{"formula": "cerium thorium oxide (CeTh7O16)", "sg": "Fm-3m", "case": "(111) surface", "xc": "r2SCAN", "remark": "on the first side of (111), O next to Th, H to O and Th", "dissociation barrier of adsorbed H2O with the functional used in this calculation [eV]": 0.09, "ETS for H2O dissociation with this run's functional [eV]": -0.61}
{"formula": "KInO2", "sg": "R-3m", "case": "(10-14) surface", "xc": "r2SCAN", "remark": "on (10−14), O next to In, H to In and O", "dissociation barrier of adsorbed H2O with the functional used in this calculation [eV]": 0.27, "ETS for H2O dissociation with this run's functional [eV]": -0.61}
{"formula": "CdPt3O6", "sg": "Cmmm", "case": "(021) surface", "xc": "r2SCAN", "remark": "on (021), nearest to O and Pt", "dissociation barrier of adsorbed H2O with the functional used in this calculation [eV]": 0.05, "ETS for H2O dissociation with this run's functional [eV]": -1.11, "final-state energy EFS for H2O dissociation onto adjacent sites, with this calculation's XC functional [eV]": -1.50}
{"formula": "magnesium indium tin nitride (MgIn2SnN4)", "sg": "Pmn21", "case": "(010) surface", "xc": "r²SCAN+rVV10", "remark": "on (010), O nearest to In, H to N", "dissociation barrier of adsorbed H2O with the functional used in this calculation [eV]": 0.01, "ETS for H2O dissociation with this run's functional [eV]": -0.87}